According to r2SCAN, from the Fermi surface, Pr2Co3Al9 (Cmcm) has a mean plasma frequency of 2.49 eV. At the r2SCAN+rVV10, from the Fermi surface level, TlSb2O6 (P-31m) shows a mean plasma frequency of 2.60 eV. According to r2SCAN, from the Fermi surface, YZnGa<sub>2</sub> (Cmcm) has a mean plasma frequency of 4.50 eV. At the r2SCAN+rVV10, from the Fermi surface level, HgCd2Zn2 (R-3m) shows a mean plasma frequency of 8.46 eV. According to r2SCAN+rVV10, from the Fermi surface, Y<sub>3</sub>InTe<sub>2</sub> (Immm) has a mean plasma frequency of 2.54 eV. At the r2SCAN+rVV10, from the Fermi surface level, niobium disulfide (C2/m) shows a mean plasma frequency of 2.88 eV. According to r2SCAN+rVV10, from the Fermi surface, SnSb2 (Cmmm) has a mean plasma frequency of 9.92 eV. At the r2SCAN, from the Fermi surface level, FeB-type hafnium monosilicide (Pnma) shows a mean plasma frequency of 2.94 eV. At the r2SCAN, from the Fermi surface level, Na<sub>7</sub>CN<sub>2</sub> (C2/m) shows a mean plasma frequency of 3.86 eV. According to r2SCAN, from the Fermi surface, Ti<sub>3</sub>O (R-3c) has a mean plasma frequency of 2.00 eV. According to r2SCAN+rVV10, from the Fermi surface, TaZn3 (Pm-3m) has a mean plasma frequency of 4.91 eV. According to r2SCAN+rVV10, from the Fermi surface, Sc27Os9C34 (Cm) has a mean plasma frequency of 2.04 eV. According to r2SCAN+rVV10, from the Fermi surface, TlIn<sub>2</sub>Pb (P4/mmm) has a mean plasma frequency of 8.31 eV. At the r2SCAN, from the Fermi surface level, Nd<sub>7</sub>ThB<sub>48</sub> (Pm-3m) shows a mean plasma frequency of 5.26 eV. According to r2SCAN, from the Fermi surface, Hf3Ge (P42/n) has a mean plasma frequency of 1.76 eV. According to r2SCAN, from the Fermi surface, pyrite-type silicon diphosphide has a mean plasma frequency of 2.81 eV.